Calculated properties

When a neutral W-on-Hf antisite in tetragonal Hf2WGa2 [P4/mbm] (30 atoms/cell) is calculated with DFT (LDA), the electronic DOS in a window of about ±0.4 eV centered on the Fermi energy is 0.506 states/eV per atom.

When a substitutional Cu impurity at the Mn site in tetragonal MoMnFeAl [P4mm] (1/8 substitution) is calculated with r²SCAN+rVV10, the ΔE_sub is 0.47 eV.